Computed values

1. NaAgTlAlS4 (#82), on the lattice of CuAgTlAlS4: WC theoretical energy band gap 1.49 eV
2. RbKMgSnTe4 (#93): revTPSS theoretical energy band gap 0.66 eV
3. YRh2GeP (#107): HSE06 theoretical energy band gap 0.00 eV
4. UNiC2 (#129): r2SCAN theoretical energy band gap 0.00 eV
5. SrAgAsS4 (#82): r2SCANh theoretical energy band gap 2.88 eV
6. AuInS2 (#84), -0.5% biaxial strain in the (001) plane: MGGAC theoretical energy band gap 3.40 eV
7. Zn4SeSTe2 (Aem2): HSE06 theoretical energy band gap 2.16 eV
8. In2Si2O7 (#11), +1.5% uniaxial strain along [100]: MS0 theoretical energy band gap 2.95 eV
9. Na2TlPSe4 (#121), on the lattice of Na2TlPS4: optPBE-vdW theoretical energy band gap 1.64 eV
10. V4Rh4As3P (Pm), on the lattice of Nb4Rh4As3P: r2SCAN+rVV10 theoretical energy band gap 0.00 eV
11. Pb5S2Se2Te (C2/m), -2.25% uniaxial strain along [010]: GW (G₀W₀@HSE06) theoretical energy band gap 0.74 eV
12. PbLa2Nb2O9 (#139): HSE06 theoretical energy band gap 2.63 eV
13. Ti5Al2C3 MAX phase, +1% uniaxial strain along [11-20]: HISS theoretical energy band gap 0.00 eV
14. Sn2SeTe, sheet, on the lattice of Ge2SeTe: PBEsol theoretical energy band gap 0.00 eV
15. RhCo2Ir2Al5 (#123): HSE06 theoretical energy band gap 0.00 eV
16. KErO2 (#166): r2SCAN theoretical energy band gap 2.75 eV